Simulation summary

Calculations on a (110)-oriented surface of ordered Sr₀.₈Ca₀.₂Te (No. 139) (6.6 Å film) with GGA-PBEsol yield an IP of 4.70 eV. Calculations on the (100) surface of CsLiMgS2 (I-4m2) (8.3 Å film) with r2SCAN+D4 yield an IP of 5.28 eV. Calculations on a (100)-oriented surface of ordered Sn₀.₂₅Si₀.₇₅ (No. 59) (6.0 Å film, hydrogen-capped) with HISS+SOC yield an IP of 5.42 eV. Calculations on a free-standing 2D crystal of Pd₃V₂S₈ with GGA-PBEsol yield an IP of 6.93 eV. Calculations on a (100)-oriented surface of GaAl₂N₃ (No. 12) (6.2 Å film) with GGA-PBEsol yield an IP of 4.75 eV. Calculations on a (11-20)-oriented film of ordered InP₀.₇₅Sb₀.₂₅ (about 11 Å thick ({110} on the underlying cubic axes)) with HSE12s yield an IP of 5.20 eV. Calculations on a (100)-oriented surface of tetragonal zircon BVO (3.7 Å film) with SG4 yield an IP of 7.26 eV. With r2SCAN+rVV10, we obtain for a (11-20)-oriented surface of CsMnVCl₆ (No. 149) (9.5 Å film) an IP of 6.12 eV. Calculations on a (11-20)-oriented surface of GaB₂P₂Sb (No. 156) (3.6 Å film) with HSE yield an IP of 5.77 eV. With HSE, we obtain for a (100)-oriented surface of Mg₂ZnSSe₂ (No. 36) (12.3 Å film) an IP of 6.72 eV. With r²SCAN, we obtain for the (100) surface of K3InBr4 (I4/mmm) (16.3 Å film) an IP of 4.65 eV. Calculations on a (10-10)-oriented surface of FrRb₂Br₃ (No. 164) (17.1 Å film) with SG4 yield an IP of 4.67 eV.